Simulation summary

ZrSiO4 [I41/amd], Al on Si's site next to interstitial H, in its lowest form at each charge
functional: HSE06 hybrid DFT
remark: the supercell may bias an open shell's anisotropy; not checked against measurements
transition level above the valence band top at a hydrostatic volume change of -1.5% (+1/0): 0.258 eV
transition level above the valence band top at a hydrostatic volume change of +1.5% (+1/0): 0.279 eV
transition level above the valence band top at -2% biaxial strain in the (001) plane (+1/0): 0.248 eV
transition level above the valence band top at +2% biaxial strain in the (001) plane (+1/0): 0.280 eV
transition level above the valence band top at -1% strain under uniaxial stress along [100] in the most favourable orientation (+1/0): 0.234 eV
transition level above the valence band top at +1% strain under uniaxial stress along [100] in the most favourable orientation (+1/0): 0.244 eV

adsorbed SiBrI$_3$ on the Si termination of C49-TiSi$_2$(021) (indexed with a < c < b)
functional: rev-vdW-DF2
remark: this method missed its lab check on binding energies; some starts fell apart, so it may be short-lived
harmonic free energy of adsorption at 10 Pa (200 °C): 0.75 eV
harmonic free energy of adsorption at 10 Pa (300 °C): 1.03 eV
harmonic free energy of adsorption at 10 Pa (400 °C): 1.29 eV

[As(C$_6$H$_4$O$_2$)$_2$(OH)$_2$]⁻ anion in water, octahedral, singlet, ligand bound by 4 phenolic O; ligand, in any protonation state: catecholate
functional: ωB97M-V/SMD//B3LYP-D4 with no outer waters
intrinsic atomic orbital charge on As: 2.06 e
mean intrinsic atomic orbital charge per catecholate ligand: -1.07 e
mean intrinsic atomic orbital charge per hydroxide ligand: -0.46 e
intrinsic atomic orbital charge on the most positive H: 0.406 e

Si(100)-(2×1):H,NH$_2$ with one of each on every dimer and all NH$_2$ along the same edge of the row, Cl atom (bonded to Si; Cl-Si 2.11 Å; one of 3 alike) of intact adsorbed SiCl4, adsorbate coverage of 0.85 per nm²
functional: r2SCAN ΔSCF on r2SCAN+rVV10 geometries
remark: its lab check passed, but had no case like this
core-level Cl 2p3/2 binding energy (from the vacuum level of the adsorbate-free surface, calibrated to one measured line): 203.64 eV

low-density non-crystalline InGaZnO$_4$ (mass density 5.24 g/cm³), O vacancy holding one H (charge 0; as H on metal; the missing O was bonded to 2 Ga and 1 Zn; nearest metals Zn at 1.8 Å, Ga at 2.0 Å, Ga at 2.8 Å, Ga at 3.7 Å and Ga at 4.0 Å)
functional: LAK on r2SCAN geometries
remark: not checked against measurements; a learned potential made the glass; this form is never the stable one in HSE06
standard deviation of the whole ESR pattern from In, Ga and H hyperfine splittings: 673.5 mT
standard deviation of the whole ESR pattern from In, Ga and H hyperfine splittings (without the nucleus that adds most): 12.0 mT
participation ratio of the spin (as a share of a cell of about 170 atoms): 0.024

4H-carborundum, pair made of substitutional vanadium on the Si site and a F interstitial, 4H polytype, charge +1, spin 1/2, on the quasi-cubic site of Si, about C1 symmetry, nucleus: F with 1 C at 1.44 Å and 1 V at 1.85 Å, part of the defect, 1.85 Å from the atom with the most spin
functional: PBEsol on HSE06 geometries
net spin on the atom (in its Voronoi cell): 0.020 electrons

reaction AlCl3* → AlCl2* + Cl* on Al-terminated γ-TiAl(110) precovered with 6.6 I per nm², cell cross-section 1.37 nm^2
functional: RPBE//rev-vdW-DF2
remark: the surface itself rearranges; the barrier may be far too high, as the path may not begin at the reactant's lowest pose; may include a further rebuilding of the surface
activation barrier from the adsorbed reactant: 1.15 eV

AlTa$_2$C [P6$_3$/mmc], substitutional Hf on the Ta site
functional: r2SCAN meta-GGA
remark: not checked against measurements
solution energy (against bulk Hf and bulk Ta): -0.50 eV

anatase (titanium(IV) oxide), substitutional Co on the Ti site, μ$_{tot}$(q = +2) = 3 μB, μ$_{tot}$(q = +1) = 2 μB, q = +2 in a metastable atomic configuration
functional: HISS
remark: the same atoms are lower as another defect; such values missed their lab check
relaxation energy (charge +2, from the geometry of charge +1): 1.25 eV
Huang Rhys factor (charge +2, from the geometry of charge +1): 29
effective phonon energy (charge +2, along the +2/+1 configuration coordinate): 38 meV
relaxation energy (charge +1, from the geometry of charge +2): 1.25 eV
Huang Rhys factor (charge +1, from the geometry of charge +2): 27
effective phonon energy (charge +1, along the +2/+1 configuration coordinate): 41 meV

IrAl thermal ALD on Al/Ir-terminated IrAl(110) using sequential Ir(CH$_2$CHCH$_2$)$_3$, Al(N(CH$_3$)$_2$)3 and H$_2$ pulses, doses: 10 Pa for 2 s then 100 Pa for 10 s then 100 Pa for 10 s, with 5 s purges
functional: a mean-field microkinetic model on rev-vdW-DF2 (worse than guessing on published processes)
remark: this model missed its lab check; the model has no sink for the precursor's carbon, so any that stays limits growth; no growth of IrAl, with solid AlN favoured; that may be false, as this functional puts deposition too far uphill; not yet steady
net Al growth per cycle (100 °C): 0.019 atoms/nm²

molybdenum monophosphide (MoP) [P$\bar{6}$m2], V_Mo–O complex, O adjacent to 2 Mo and 4 P
functional: r2SCAN meta-GGA
shortest O-Mo distance: 2.04 Å
shortest O-P distance: 2.44 Å
distance of O from the nearest ideal Mo site (a vacated one): 1.59 Å

bare (10$\bar{1}$0) face of GaN, O atom (bonded to 2 O) of intact adsorbed O3, adsorbate coverage of 1.01 per nm²
functional: r2SCAN on r2SCAN+rVV10 geometries
remark: at best metastable, as a reacted form is lower; less sure, as electrons probably drifted into a level that the hole pulls down
Bader charge of O (with the core hole, counting its charge): -0.01 e
adsorbate's gain of Bader electrons with the core hole (which overstates the charge transfer): 0.49